Sr3TiRuO7 (I4mm), neutral O vacancy (next to 2 Ru), 48-atom cell | DFT (r2SCAN) | average outward relaxation of the first-neighbor shell around the defect -0.192 Å
Ba2CaTeO6, (110) slab, about 12 Å thick | SCAN+rVV10 | valence band maximum below the vacuum level 5.7 eV
ScNbO4 (scandium orthoniobate) (#12) | r²SCAN+rVV10 | electron effective mass 1.02 mₑ
Ba2Pt8As (Cm), Sr substituting for Ba, 1 in 6 | PET-MAD-S 1.6 (machine-learned potential) | ΔE_sub -0.2 eV
TaNbS4 (#109) | MS2 | mean density of states in a window of roughly ±0.4 eV centred on E_F 0.517 states/eV per atom
Ta2Ni3 (#129), (110)-oriented surface, 4.4 Å film | DFT (r2SCAN) | γ_surf 2.3 J/m²
FeCo4NiPd2 (#8) | DFT (r2SCAN) | heat of formation 0.0 eV per atom
Zn6S5Te (#5) | DD-r²SCANH+SOC | calculated largest energy gap near the Fermi level 3.167 eV | calculated E_LUMO − E_HOMO 3.167 eV